| compound | symmetry | method | bulk modulus [GPa] |
|---|---|---|---|
| BiAs3O6 | P4332 | PBEsol | 15 |
| ZrSr<sub>4</sub>Ge<sub>3</sub>O<sub>12</sub> | No. 229 | r2SCAN | 188 |
| Cd3Se2S | Immm | r2SCAN+rVV10 | 78 |
| MgNiIr4Zn2 | Pmn21 | r2SCAN | 229 |
| AlGaO<sub>3</sub> | No. 12 | r2SCAN | 194 |
| Li3InV2O8 | P4332 | r2SCAN | 98 |
| TlGa3(BO3)4 | R-3c | r2SCAN+rVV10 | 197 |
| ZrO<sub>4</sub>Se | No. 62 | r2SCAN+rVV10 | 71 |
| Be<sub>2</sub>Cu<sub>2</sub>Ni | No. 139 | r2SCAN | 171 |
| Mg<sub>2</sub>Gd<sub>2</sub>CaSi<sub>3</sub>O<sub>12</sub> | No. 142 | r2SCAN | 158 |
| TlLiNaKF<sub>6</sub> | No. 4 | r2SCAN | 42 |
| Ba2WRe2O12 | C2/c | r2SCAN | 31 |
| Ni3IrN | Pm-3m | r2SCAN | 269 |
| TlMgAs | No. 11 | r2SCAN | 36 |
| Hf5CuAu3 | I4mm | r2SCAN | 142 |
| NbHf<sub>4</sub>Ba<sub>5</sub>N<sub>10</sub> | No. 85 | r2SCAN | 112 |